Simulation summary

Within RPBE//rev-vdW-DF2, the reaction Rh(Cp)* + O* → Rh* + cyclo[CH(O)CHCHCHCH]* on Rh(111) (remark: the saddle is only one stage's, and another may be higher; DFT didn't follow the whole path) is found to have an activation energy E_a (reference: reactants adsorbed separately) of 2.73 eV.
the gas-phase reaction PH2Et → PH3 + C2H4 was studied in transition-state theory on r2SCAN-D4//PBE0-D3(BJ) (remark: not checked against measurements), where its log10(k∞/s⁻¹) at 200 °C equals -16.5, its log10(k∞/s⁻¹) at 300 °C equals -11.2 and its log10(k∞/s⁻¹) at 400 °C equals -7.5.
Within RPBE, indium phosphide (space group F-43m) (compressed along the [110] axis, cell otherwise free to relax) is found to have a true stress in compression at 12% strain of 12.1 GPa.
Within HISS, a Si dangling bond (backed by two Si and one Ge, a model of the Pb1 centre) near the interface of SiO2 on Si0.75Ge0.25(001) strained to Si (1.0 Å into the Si0.75Ge0.25 from interface 1, total charge 0, reaction: Si• + H2 → Si-H + H) (remark: one path at one site in one model; the same calculation in HSE06 missed its lab check) is found to have a forward activation energy of 1.20 eV, a reverse barrier of 0.17 eV and an energy of reaction (final minus initial state) of 1.03 eV.
The H–vacancy complex (H_i–Va_Zr) in HZO (space group Pc) (polar orthorhombic phase, Hf and Zr in alternate (001) planes, charge -3, atom: O with 1 H at 0.97 Å, 1 Hf at 2.14 Å and 1 Zr at 2.17 Å, 1.0 Å from the defect) was studied in HSE06 ΔSCF on r2SCAN geometries (remark: such values missed their lab check), where its ΔE_B(O 1s) relative to the same site in the perfect lattice equals 0.97 eV and its O 1s core-level binding energy shift relative to the average over O sites in the perfect crystal equals 0.73 eV.
the SiHBrI + Br⁻ channel of DEA to gaseous SiHBr2I was studied in r2SCAN-D4//ωB97X-D3(BJ) (remark: not checked against measurements), where its 0 K thermochemical limit for the reaction equals 0.39 eV.
COS-adsorbed hydroxylated anatase TiO2 (001) surface, 4.7 terminal OH groups/nm² (0.78 intact molecules per nm²) was studied in rev-vdW-DF2//r2SCAN+rVV10 (remark: not checked against measurements; the real surface's reconstruction is left out), where its adsorption energy (negative if bound) equals -0.34 eV.
O-vacancy defect near the interface of an amorphous HfO2 film on amorphous Al2O3 (1.9 Å into the amorphous Al2O3 from interface 1, total charge 0, reaction: the O vacancy + H2 → 2 H on its cations) was studied in RPBE (remark: one path at one site in one model; not checked against measurements), where its forward activation energy equals 0.82 eV, its reverse barrier equals 1.86 eV and its energy of reaction (final minus initial state) equals -1.05 eV.
An O atom (bonded to 1 In and 2 Ga at 1.80 to 2.50 Å) in amorphous In-Ga-Zn oxide (In:Ga:Zn = 1:4:1) (defect-free, quenched sample 1) was studied in r2SCAN with semicore states (remark: such values missed their lab check; a learned potential made the glass), where its ¹⁷O quadrupole coupling constant (C_Q) equals 5.34 MHz.
the gas-phase reaction GeH3(OH) → GeH2 + H2O was studied in ωB97M(2)//PBE0-D3(BJ) (remark: not checked against measurements), where its ΔH^‡(298 K), single step equals 247.5 kJ mol⁻¹.
Within r2SCAN+rVV10, SiPh(OMe)3 adsorbed on 4H-SiC(0001), with one OH on each top Si atom (coverage 0.56 per nm², intact) (remark: an idealized termination) is found to have a shortest H···O hydrogen-bond distance (surface O-H donor) of 1.98 Å and a largest change in Si-O bond length on adsorption of 0.014 Å.
wz-GaN with a cation-site Sc concentration of 33.3% (single-domain (0001) epitaxial film, +3% biaxial strain, alloy modeled by one Ga32Sc16N48 SQS) was studied in r2SCAN+rVV10 (remark: not checked against measurements), where its e33 equals 2.82 C/m², its e31 equals -0.40 C/m², its e15 equals -0.10 C/m² and its e31,f equals -2.26 C/m².
Within LAK + Landauer transport, B at the Σ7(321)[-111] symmetric tilt GB in fcc Ir (interstitial solute, areal density 1.21 nm⁻²) (remark: the same calculation in r2SCAN missed its lab check on pure metals' clean boundaries; may not be converged) is found to have a solute contribution to the specific grain boundary resistance of -0.063 fΩ m², a resistance–area product (RA) of 0.754 fΩ m², a mean electron reflectivity of 59.8 % and a Landauer conductance per unit area of 0.7929 ×10¹⁵ S/m².
Within r2SCAN+rVV10, the etch step (*Si)SiH3 + *Si-H → *Si-*Si + SiH4(g), where the two that stay were already bonded before the step (SiH4 leaving, with a neighbour's H; once the site has reacted with 2 H2) on Si(100)-(2×1) slab fully H-capped at the dimers, one H per dimer atom (lateral cell area of 1.18 nm²) (remark: this method missed its lab check on desorption; a better way to the gas may need less) is found to have a desorption energy of the gaseous reaction product of 0.07 eV.
Within DFT (r2SCAN), the asymmetric 61.9° grain boundary (1 -5 5)/(-7 -1 1) (Σ17) in fluorite AuAl2 is found to have an excess volume per unit area of 0.09 Å, a shortest Al–Al interatomic distance of 2.70 Å, a nearest-neighbor Al-Au distance (shortest) of 2.52 Å and a shortest Au–Au interatomic distance of 2.81 Å.
Within RPBE, GaAs (space group F-43m) (in hydrostatic tension) is found to have a hydrostatic tensile stress at a mean linear strain of 0.8% of 1.24 GPa, a hydrostatic tensile stress at a mean linear strain of 2% of 2.84 GPa, a hydrostatic tensile stress at a mean linear strain of 4% of 4.90 GPa, a hydrostatic tensile stress at a mean linear strain of 6% of 6.33 GPa, a hydrostatic tensile stress at a mean linear strain of 8% of 7.29 GPa and a hydrostatic tensile stress at a mean linear strain of 10% of 7.86 GPa.
An In atom (neighbours O at 2.05, 2.21, 2.24 and 2.30 Å; H at 1.72 Å; nearest metal Zn at 3.02 Å; 1.72 Å from the defect) at an O vacancy holding two H (charge 0; as two H on metals; the missing O was bonded to 1 In, 1 Ga and 2 Zn; nearest metals Ga at 1.8 Å, Zn at 1.8 Å, Zn at 2.5 Å, In at 2.9 Å and Zn at 3.5 Å) in amorphous In-Ga-Zn oxide (In:Ga:Zn = 1:3:6) was studied in LAK ΔSCF on r2SCAN geometries (remark: not checked against measurements; a learned potential made the glass; includes a lasting rearrangement of the glass), where its In 3d core-level binding energy shift relative to the In average in the defect-free film equals 0.13 eV.
The etch step (*O)2Si(OH)2 + H2O(g) + H2O(g) → (*O)Si(OH)3 + *OH + H2O(g) (H2O breaking the Si-O back bond, with a second H2O as the proton's relay) on amorphous SiO2 with 4.1 OH per nm² (at a site where one Si atom starts bonded to O at 1.60, O at 1.63, O at 1.64, O at 1.64 Å, 1.45 nm² cell) was studied in transition-state theory on RPBE//r2SCAN+rVV10 (remark: r2SCAN+rVV10 missed its lab check on barriers; a higher saddle may lie on the way; one patch of a glass that a learned potential made; one site of one small amorphous model; the surface is metastable, as it has a lower form), where its log10 k_ads→TS (s⁻¹) at 25 °C, adsorbed state as reactant equals -16.2, its log10 k_ads→TS (s⁻¹) at 250 °C, adsorbed state as reactant equals -5.1 and its log10 k_ads→TS (s⁻¹) at 600 °C, adsorbed state as reactant equals 0.7.
cyclo[C(CH2)CHCHCHCH] in the adsorbed state on the (210) facet of HfSi terminated by silicon (Miller indices for b < c < a) was studied in rev-vdW-DF2, where its nearest-neighbour C_ads–Si_surf distance equals 1.96 Å, its nearest-neighbour C_ads–Hf_surf distance equals 2.49 Å and its longest C-C bond length in the adsorbate equals 1.49 Å.
Within ωB97M-V//PBE0-D3(BJ), the gas-phase reaction Al(CH3)2Cp → Al(CH2)Cp + CH4 (remark: this method missed its lab check on main-group barriers) is found to have a ΔH‡_298 (single step) of 310.7 kJ mol⁻¹.
A Ga atom (bonded to 4 O; to 5 O without the defect; 2.43 Å from the defect) at an O vacancy holding one H (charge +1; as H on metal; the missing O was bonded to 1 In and 3 Ga; nearest metals Ga at 2.0 Å, Ga at 2.3 Å, Ga at 2.4 Å, In at 2.5 Å and Ga at 3.7 Å) in glassy InGaZnO4 was studied in DFT (r2SCAN) (remark: not checked against measurements; a learned potential made the glass; without the cell's charged background, about 0.2 eV higher per unit of positive charge; with the core hole its sign may differ), where its ΔE_B(Ga 1s, initial state) with respect to the pristine-film Ga average equals 0.33 eV and its change in the atom's initial-state Ga 1s binding energy on introducing the defect equals 0.25 eV.
An ordered monolayer of the thiol C2H6S (R-SH → RS* + ½ H2, R = ethyl) on bare Ag(111) surface (packing density 4.63 molecules/nm², 1 per supercell) was studied in rev-vdW-DF2 (remark: not checked against measurements), where its substrate workfunction (WF) before SAM deposition equals 4.77 eV.
Ge-doped InGaZnO4 (R3m, 11.1% of Ga sites substituted, 1.4×10²¹ cm⁻³) (Ga and Zn on separate crystal planes, periodically arranged neutral dopants, cell fixed to the undoped r2SCAN one, spin-orbit interaction omitted) was studied in TASK on r2SCAN geometries (remark: not checked against measurements), where its number of free electrons per dopant atom equals 1.
Pb replacing Al (Pb_Al) in wurtzite aluminum nitride (-1 charge state, 1 × 10²⁰ defects per cm³, excluding phonon scattering by free carriers) was studied in PBEsol (partly with r2SCAN force constants) + T-matrix and Boltzmann transport (remark: the same calculation in r2SCAN missed its lab check on dopants that give free carriers), where its mean phonon-defect scattering rate at 2 THz (mass perturbation only) equals 14 ns⁻¹, its mean phonon-defect scattering rate at 3 THz (mass perturbation only) equals 370 ns⁻¹, its mean phonon-defect scattering rate at 4 THz (mass perturbation only) equals 330 ns⁻¹, its mean phonon-defect scattering rate at 6 THz (mass perturbation only) equals 68 ns⁻¹, its mean phonon-defect scattering rate at 8 THz (mass perturbation only) equals 65 ns⁻¹ and its mean phonon-defect scattering rate at 12 THz (mass perturbation only) equals 74 ns⁻¹.
the reaction CH2C* → CHC* + H* on Mo/N-terminated β-Mo2N(001) was studied in RPBE//rev-vdW-DF2 (remark: not checked against measurements), where its ΔE_r (each adsorbed species calculated separately) equals 0.58 eV.
Within optB88-vdW//rev-vdW-DF2, CH3NH2 adsorbed on Al-terminated RuAl(100) (remark: the same calculation in rev-vdW-DF2 missed its lab check on binding energies; the program warned about an electronic state) is found to have a harmonic Gibbs free energy of adsorption at 10 Pa and 200 °C of 0.12 eV, a harmonic Gibbs free energy of adsorption at 10 Pa and 300 °C of 0.36 eV and a harmonic Gibbs free energy of adsorption at 10 Pa and 400 °C of 0.60 eV.
Zr2InC MAX phase (space group P63/mmc) (r2SCAN structure) was studied in PBEsol + Boltzmann transport with a constant mean free path (remark: the same calculation in r2SCAN missed its lab check; the mean Hall coefficient's sign depends on the scattering that is assumed; so anisotropic that a polycrystal's value can lie far from the mean), where its ordinary R_H at 295 K (H ∥ a, low-field limit, negative if electron-like) equals 1.64 ×10⁻¹⁰ m³/C, its initial slope dρ_H/dB of the ordinary Hall resistivity at 295 K for B ∥ c (negative if electron-like) equals 4.68 ×10⁻¹⁰ m³/C and its ordinary R_H at 295 K (low-field limit, directional average, negative if electron-like) equals 2.65 ×10⁻¹⁰ m³/C.
the gas-phase dissociative electron attachment e⁻ + SiEtF3 → SiEtF2 + F⁻ was studied in CCSD(T)//ωB97X-D3(BJ) (remark: not checked against measurements), where its 0 K thermochemical limit for the reaction equals 3.75 eV.
A free-standing 1.24 nm thick (111) film of NiSi2 (space group Fm-3m) (12 atomic layers, both faces Si-terminated and cut 0.78 Å above the next Ni layer, with 8 Cl atoms/nm² adsorbed in an ordered layer on the top face) was studied in DFT (r2SCAN) (remark: this method missed its lab check on elements' work functions), where its average work function of the top and bottom surfaces equals 5.08 eV.
the gas-phase reaction GeH3(SiH3) → GeH2(SiH3) + H was studied in ωB97M(2)//PBE0-D3(BJ), where its bond dissociation enthalpy (BDE) at 298 K equals 344.9 kJ mol⁻¹.
An O atom (bonded to 3 In at 2.10 to 2.11 Å) in amorphous In-Ga-Zn oxide (In:Ga:Zn = 10:1:1) (defect-free, quenched sample 3) was studied in r2SCAN with semicore states (remark: such values missed their lab check; a learned potential made the glass), where its ¹⁷O quadrupole coupling constant (C_Q) equals -4.72 MHz.
Within DFT (LDA), perovskite CaTiO3 with 1 Si for Ti in 8 formula units (stress-free, space group P-1, pseudocubic axes a ≤ b ≤ c) (remark: the same calculation in r2SCAN+rVV10 missed its lab check) is found to have a frequency of the a-polarised soft phonon of 104 cm⁻¹, a soft-mode wavenumber along b of 116 cm⁻¹, a soft-mode wavenumber along c of 95 cm⁻¹, a fractional soft-mode contribution to ε_ion along a of 0.19, a relative contribution of the soft mode to the lattice dielectric constant along b of 0.12 and a relative contribution of the soft mode to the lattice dielectric constant along c of 0.18.